Calculated properties

Q: What does r2SCAN give for the (10-11) surface of SrIr2O6 [P-31m] (ending in 2 O over Ir)?
A: The tensile surface stress averaged over directions is 0.7 N/m.

Task: estimate the r2SCAN result for B2 PdBe(111) surface [Pm-3m, #221] (half a layer of Pd termination above Be).
Answer: tensile surface stress averaged over directions 1.4 N/m

Q: What does r²SCAN+rVV10 give for the (001) surface of MgTe [P42/mnm] (ending in MgTe over MgTe)?
A: The tensile surface stress averaged over directions is 0.1 N/m.

Q: What does r²SCAN+rVV10 give for monoclinic In4Se5S(100) surface [C2/m, #12] (InSe termination above Se)?
A: The tensile surface stress averaged over directions is 0.1 N/m.